DFT results

Crystal & Symmetry & Case & Theory & Remark & E$_{f}$ [eV] \\
\hline
monoclinic MgHg$_{2}$STe$_{2}$ & Cm & neutral mercury-site vacancy (next to 2 S and 2 Te), vs. pure elements, 36 atoms/cell & HSE06 hybrid DFT & - & 1.63 \\
BaMg2AuZn & I4mm & neutral Ba vacancy, 25-atom cell, from the pure elements & vdW-DF-cx & doubtful: it includes the strain energy of another functional's geometry & 2.98 \\